Calculated properties

1. Ge0.46As0.11Te0.43 glass: r2SCAN with HSE06's shift (remark: a learned potential made the glass; this method failed a lab check: Tauc gap, between like materials) theoretical Tauc bandgap Eg 0.281 eV
2. amorphous Sb9P6Te80S5: r2SCAN with HSE06's shift (remark: a learned potential made the glass; this method failed a lab check: Tauc gap, between like materials) theoretical Tauc bandgap Eg 0.529 eV
3. SiBOxNy glass (Si:B = 76:24, O:N = 88:12): r2SCAN with HSE06's shift (remark: a learned potential made the glass) theoretical Tauc bandgap Eg 6.19 eV, n(633 nm) 1.504
4. Hf0.56Ti0.24Sr0.2O1.8 glass: r2SCAN with HSE06's shift (remark: a learned potential made the glass) theoretical Tauc bandgap Eg 4.50 eV, n(633 nm) 2.048
5. Si0.53Ti0.22Al0.14Zn0.11O1.82 glass: r2SCAN with HSE06's shift (remark: a learned potential made the glass) theoretical Tauc bandgap Eg 4.48 eV, n(633 nm) 1.714
6. Al0.73Ta0.27O1.77 glass: r2SCAN with HSE06's shift (remark: a learned potential made the glass) theoretical Tauc bandgap Eg 5.02 eV, n(633 nm) 1.837
7. Hf0.65Te0.35O2 glass: r2SCAN with HSE06's shift (remark: a learned potential made the glass) theoretical Tauc bandgap Eg 4.04 eV, n(633 nm) 2.106
8. amorphous Si54P28Ti11B7 oxide: r2SCAN with HSE06's shift (remark: a learned potential made the glass) theoretical Tauc bandgap Eg 4.61 eV, n(633 nm) 1.532
9. Hf0.56Zr0.39Ti0.05O2 glass: r2SCAN with HSE06's shift (remark: a learned potential made the glass) theoretical Tauc bandgap Eg 4.71 eV, n(633 nm) 2.142
10. amorphous La60Hf23Sc17 oxynitride with 34% N: r2SCAN with HSE06's shift (remark: a learned potential made the glass) theoretical Tauc bandgap Eg 3.32 eV, n(633 nm) 2.332
11. amorphous Hf53Sr47 oxide: r2SCAN with HSE06's shift (remark: a learned potential made the glass) theoretical Tauc bandgap Eg 5.35 eV, n(633 nm) 1.910
12. Nb0.52Ti0.48O2.26 glass: r2SCAN with HSE06's shift (remark: a learned potential made the glass) theoretical Tauc bandgap Eg 4.13 eV, n(633 nm) 2.304